DFT results

AgCd2Fe (No. 123), (001)-plane biaxial strain: +1% | DFT (r2SCAN) (remark: doubtful: the differences between the cells may be largely numerical noise or rounding; without LO-TO splitting) | highest optical phonon frequency at Γ 189 cm-1
KHBr2 (No. 140) | PET-MAD-S 1.6 (machine-learned potential) | elastic stiffness constant C44 5.96 GPa | Hill-averaged Poisson ratio 0.255 | polycrystalline longitudinal sound velocity 2.849 km s⁻¹ | transverse acoustic velocity vT in polycrystalline form 1.633 km s⁻¹ | θD from the mean sound velocity 178.5 K